According to DFT-PBEsol, chalcopyrite copper indium selenide (I-42d, no. 122) (+2.4% uniaxial strain along [110]) has a calculated band gap of 0.00 eV. Measurements on unstrained CuInSe2 (chalcopyrite, I-42d) find a band gap of 1.04 eV (300 K).

At the DFT-r2SCAN level, fluorite-type SiO2 (Fm-3m) (remark: doubtful: it includes the strain energy of another functional's geometry) shows an energy relative to the P41212 structure of 1297 meV/atom.